Computed values

marcasite FeS2, As substitutional on S (As_S), substitution level 1/16 by DFT-LDA (remark: doubtful: the moment doesn't fit the electron count, so bands are partly filled on this k-mesh) → calculated largest spacing between adjacent energy levels near the Fermi level 0.531 eV, calculated energy separation between the highest filled and lowest empty states 0.000 eV
SiTe2 (space group P-3m1), sheet, 3 layers by DFT-LDA → energy of cleavage 0.20 J/m^2
Cu3Au-type InPt3, Cd substitutional on In (Cd_In), substitution level 1/8 by GGA-PBEsol → substitutional energy 0.87 eV
K3B2Ta2NbO12 (space group Amm2, orthorhombic), neutral B interstitial (B_i), supercell size: 40 atoms, reference: pure elements by GGA-PBEsol → energy of formation 2.99 eV